compound	space group	method	remark	formation energy from the elements [eV/atom]
Ta$_2$CdZnO$_7$	Imma	GGA-PBE	doubtful: it includes the strain energy of another functional's geometry	-2.37
Fe3Co2Ni	P-3m1	GGA-PBE	-	-0.01
Ti$_3$SnC$_2$Ge$_2$	P3m1	SCAN	doubtful: it includes the strain energy of another functional's geometry	0.20
NiMgTe$_2$	P$\bar{4}$m2	MACE-MPA-0 (machine-learned potential)	-	-0.36
NiPt$_2$CoSi$_4$	Pm	GGA-PBEsol	doubtful: it includes the strain energy of another functional's geometry	-0.68
LaCoNi8In2	P4/mbm	GGA-PBE	-	-0.19
SnAg$_3$P$_7$	P2$_1$/m	GGA-PBEsol	-	-0.08
SnNi$_3$K$_2$F$_{12}$	R$\bar{3}$m	PBE+U	-	-2.64
Sc3InN4	C2/c	GGA-PBEsol	-	-1.50
In2AuCoLi4	R3m	RPBE	doubtful: it includes the strain energy of another functional's geometry	-0.20
Mg6SnP	Amm2	PET-OMat-S (machine-learned potential)	-	-0.09
ReLa$_2$O$_5$	P4/n	r2SCAN+D3(BJ)	-	-3.09